Task: estimate the r2SCAN+rVV10 result for the band of the Si-O stretch of OH bonded to Si (mixed with the motion of the slab's own bonds; bend of OH bonded to Hf and Si; 5 modes per cell) at the reacting site after the step O-H* + Hf(OMe)4 → O-Hf(OMe)3* + MeOH on α-cristobalite SiO2(101) slab bearing 4.9 single silanols (≡Si-OH) per square nanometer of surface (1.6 nm² surface cell) (remark: such values missed their lab check in r2SCAN+rVV10; the product may have lower forms).
Answer: harmonic freq. (intensity-weighted avg.) 975 cm⁻¹ and harmonic freq. (deuterated, H → D) 932 cm⁻¹

Q: What does DFT-PBEsol give for the band of the antisymmetric deformation of SnH3 bonded to Si (2 modes per cell) at the reacting site after the step SnH4(g) → SnH3* + H* (at two bonded surface atoms (bare Si and bare Si)) on otherwise H-saturated Si(110) surface (1.3 nm² surface cell) (remark: the product may have lower forms)?
A: The harmonic freq. (intensity-weighted avg.) is 683 cm⁻¹.

Q: What does DFT-PBEsol give for the band of the antisymmetric Si-H stretch of SiH2 bonded to two O (one mode per cell) at the reacting site after the step O-SiH3* + H2O → O-SiH2(OH)* + H2 (earlier: SiH3(NiPr2) binds at O-H and loses NiPr2 as HNiPr2) on amorphous InGaZnO4 with 6.9 OH per nm² (1.2 nm² cell) (remark: such values missed their lab check in r2SCAN+rVV10; one small patch, and a learned potential made the glass; the product may have lower forms)?
A: The band position (harmonic approximation) is 2028 cm⁻¹.

Q: What does r2SCAN+rVV10 give for the band of the antisymmetric Hf-O stretch of OH bonded to two Hf (mixed with the symmetric Hf-O stretch of OH bonded to two Hf; Hf-O stretch of OH bonded to two Hf; 2 modes per cell) at the reacting site after the step O-H* + O-HfCl3* → (O)2HfCl2* + HCl (earlier: HfCl4 binds at O-H and loses Cl as HCl; one surface proton had also moved) on hydroxylated (001) face of monoclinic-phase HfO2 with bridge-bonded OH at an areal density of 7.6 nm⁻² (1.1 nm² surface cell) (remark: such values missed their lab check in r2SCAN+rVV10; the product may have lower forms; less sure, as it couples to atoms that were held)?
A: The harmonic freq. (intensity-weighted avg.) is 525 cm⁻¹ and the harmonic freq. (deuterated, H → D) is 497 cm⁻¹.

Q: What does rev-vdW-DF2 give for the band of the Ru-C stretch of C bonded to O and Ru (one mode per cell) at the reacting site after the step Ni(CO)4 → Ni(CO)3* + CO* on Ru(0001) with no preadsorbed species (1.0 nm² surface cell) (remark: such values missed their lab check in r2SCAN+rVV10; the product may have lower forms)?
A: The band position (harmonic approximation) is 472 cm⁻¹.

Task: estimate the r2SCAN+rVV10 result for the band of the scissor of NH2 bonded to Si (2 modes per cell) at the reacting site before the step N-H* + SiMe3(NMe2) → N-SiMe3* + HNMe2 on β-Si3N4(10-10) with 4.5 NH2 and 4.5 NH per nm² (1.3 nm² cell) (remark: such values missed their lab check in r2SCAN+rVV10).
Answer: harmonic freq. (intensity-weighted avg.) 1585 cm⁻¹ and harmonic freq. (deuterated, H → D) 1178 cm⁻¹

Q: What does rev-vdW-DF2 give for the band of the bend of OH bonded to two Al (one mode per cell) at the reacting site after the step O-MoCl4* + H2O → O-MoCl3(OH)* + HCl (earlier: MoCl5 binds at O-H and loses Cl as HCl) on hydroxylated α-Al2O3(0001), with 15.3 bridging OH per nm² (1.4 nm² cell) (remark: such values missed their lab check in r2SCAN+rVV10; the product may have lower forms)?
A: The band position (harmonic approximation) is 822 cm⁻¹.

Q: What does RPBE at r2SCAN's lattice give for a complex of substitutional boron on the gallium site and an arsenic vacancy defect in GaAs (gallium arsenide) (charge +3, C3v symmetry, local vibrational mode: the highest of 2, 2-fold degenerate)?
A: The ω_harm (64-site cell, 1 k-point) is 631 cm⁻¹.

Task: estimate the HSE06 at r2SCAN's lattice result for a complex of substitutional iron on the gallium site and the lithium interstitial in GaN (gallium nitride) (charge 0, Cs symmetry, local vibrational mode: the highest of 6).
Answer: harmonic wavenumber ν̃ 779 cm⁻¹

Q: What does r2SCAN+rVV10 give for the band of the antisymmetric Al-N stretch of NH bonded to three Al (9 modes per cell) on AlN(10-10) with NH2 and H coadsorbed one per site on all first-layer Al and N atoms respectively (0.9 nm² surface cell)?
A: The harmonic freq. (intensity-weighted avg.) is 656 cm⁻¹ and the harmonic freq. (deuterated, H → D) is 617 cm⁻¹.

Q: What does DFT-r2SCAN give for a complex of substitutional aluminum on the germanium site and the hydrogen interstitial in tetragonal germanium dioxide (charge 0, C1 symmetry, local vibrational mode: the 4th highest of 4, in a phonon gap) (remark: its lab check passed, but had no case like this; may lie within the host's longitudinal optical band)?
A: The harmonic wavenumber ν̃ is 487 cm⁻¹.

Q: What does DFT-HSE06 give for F on S's site next to interstitial H in 2H-MoS2 [P63/mmc] (2H polytype, at the measured lattice, charge -1, Cs symmetry, local vibrational mode: the 3rd highest of 4)?
A: The harmonic wavenumber ν̃ is 875 cm⁻¹.

Q: What does DFT-r2SCAN give for a complex of substitutional beryllium on the indium site and substitutional magnesium on the indium site in InP (indium phosphide) (charge 0, Cs symmetry, local vibrational mode: the 8th highest of 11 found about its light atoms, in a phonon gap) (remark: its lab check passed, but had no case like this; the defect has a further local mode, which wasn't calculated; further local modes may be missing)?
A: The harmonic wavenumber ν̃ is 232 cm⁻¹.

Task: estimate the rev-vdW-DF2 result for the band of the symmetric Mo-O stretch of O bonded to Ir and Mo (one mode per cell) at the reacting site after the step MoO2Cl2 → MoO2Cl* + Cl* on Ir(111) with no preadsorbed species (1.0 nm² surface cell) (remark: such values missed their lab check in r2SCAN+rVV10; the product may have lower forms).
Answer: band position (harmonic approximation) 787 cm⁻¹